DFT results

## Al5P2As3 (R3m)
HSE06 results
theoretical smallest valence-to-conduction band gap at the same k-point: 2.834 eV

## wurtzite AlN (P63mc), (10-10) surface, 16.3 Å film
optB86b-vdW results
theoretical smallest valence-to-conduction band gap at the same k-point: 2.845 eV
observed: bulk AlN (P63mc): band gap 5.9 eV

## sodium lithium fluoride Na2LiF3 (P-3m1), (10-10) facet, 5.5 Å slab
WC results
theoretical smallest valence-to-conduction band gap at the same k-point: 5.940 eV

## GeSiO4(110) slab (C222_1), 10.2 Å slab
vdW-DF-cx results
remark: doubtful: a label or description may not fit the structure that was computed
theoretical smallest valence-to-conduction band gap at the same k-point: 3.924 eV

## Pb5S3Se2 (Immm)
HSEsol results
theoretical smallest valence-to-conduction band gap at the same k-point: 0.796 eV

## YbTe (Fm-3m), (001) surface, 15.6 Å film
HSE03 results
remark: 4f levels left out
theoretical smallest valence-to-conduction band gap at the same k-point: 2.027 eV

## InGaSeTe (P3m1), sheet, 1 layer
PBE+D3(BJ) results
theoretical smallest valence-to-conduction band gap at the same k-point: 1.735 eV

## rutile HfO2 (P42/mnm), (110) surface, 6.9 Å film
revPBE results
theoretical smallest valence-to-conduction band gap at the same k-point: 4.079 eV
observed: bulk HfO2 (phase not stated): smallest direct gap 5.9 eV